Computed values

When the addition reaction OsO4 + HCl → OsO3(OH)Cl in the gas phase is calculated with ωB97X-D3(BJ), the Hirshfeld atomic charge on osmium in reactant 1 is 0.97 e, the bond distance d(H–Cl) (reactant 2, reacting bond) is 1.28 Å and the H-Cl Mayer BO (reacting bond, reactant 2) is 0.99.